Simulation summary

r2SCAN predicts that Mo on Zn's site in zinc-blende ZnSe [F-43m] (remark: the spin is unsure; this charge state isn't settled) has a local moment on the Mo atom (charge +2, in its PAW sphere) of 1.70 μB and a local moment on the Mo atom (charge +1, in its PAW sphere) of 2.41 μB.
r2SCAN gives a molybdenum dopant on an aluminum site (MoAl) in rhombohedral LaAlO3 [R-3c] (remark: the spin is unsure) a local moment on the Mo atom (charge +1, in its PAW sphere) of 1.55 μB, a local moment on the Mo atom (charge 0, in its PAW sphere) of 2.29 μB and a local moment on the Mo atom (charge -1, in its PAW sphere) of 1.60 μB.